Computed values

formula, symmetry, case, functional, remark, result
ordered GaP₀.₆As₀.₂Sb₀.₂, "Cm, monoclinic", -, r2SCAN, -, formation energy -0.40 eV/atom
Mo3WS8, Imm2, -, LDA, doubtful: it includes the strain energy of another functional's geometry, formation energy -1.14 eV/atom
Ag5HgSbO6, P-31c, -3.6% biaxial strain in the (11-20) plane, MACE-MPA-0 (machine-learned potential), -, volume 14.9 Å³/atom
Ag3Zn3Ge2, Pmm2, -, r2SCAN+SOC, -, density of states within about 0.2 eV of the Fermi level 0.300 states/eV per atom
Cd6 S3 Se1 Te2, "P3m1, trigonal", -, HSE06, -, computed smallest direct gap 0.882 eV
SrMgTi2O6, I-42m, -, MACE-MPA-0 (machine-learned potential), -, volume 11.4 Å³/atom
Se1 Te2 Zn3, "P3m1, trigonal", -, Stillinger-Weber (force field), -, shear modulus (Hill average) 28.32 GPa; Young's modulus (Hill average) 74.81 GPa; elastic constant C11 113.7 GPa; elastic constant C12 55.34 GPa; elastic constant C13 45.36 GPa; elastic constant C33 107.5 GPa
LaRh3Ga2, P6/mmm, -, r2SCAN, "doubtful: the k-mesh, or the interpolation on it, may be too coarse", density of states within about 0.2 eV of the Fermi level 0.569 states/eV per atom